At the HSE level, a Rb4Mg3H10(010) slab in Cmce (top layer RbH, then Mg, from the bulk band edges) shows a CBM depth below vacuum of -0.37 eV.
According to HSE, a Sr4CaTe5(112) slab in I4/mmm (top layer half a layer of CaTe, then SrTe, from the bulk band edges) has a CBM depth below vacuum of 2.50 eV.
According to r²SCAN, a Cs3Y2(NH2)9(11-20) slab in R-3c (top layer 2 H, then 2 H and 2 Cs, from the bulk band edges) has a CBM depth below vacuum of 0.44 eV.
At the HSE level, a Ba2NiF6(001) slab in I4/mmm (top layer half a layer of Ba, then F, from the bulk band edges) shows a CBM depth below vacuum of 0.29 eV.
According to HSE, an Y6MoO12(11-20) slab in R-3 (top layer Y, then O, from the bulk band edges) has a CBM depth below vacuum of 1.27 eV.
According to r²SCAN, a CeY3S6(001) slab in P2_1/m (top layer S, then YS, from the bulk band edges) has a CBM depth below vacuum of 3.74 eV.
At the r2SCAN+rVV10 level, a WMoSe4(010) slab in Cmm2 (top layer 2 Se, then WMo, from the bulk band edges) shows a CBM depth below vacuum of 4.08 eV.
At the r²SCAN level, a Zr3SnO8(001) slab in I-42m (top layer 2 O, then ZrSn, from the bulk band edges) shows a CBM depth below vacuum of 3.37 eV.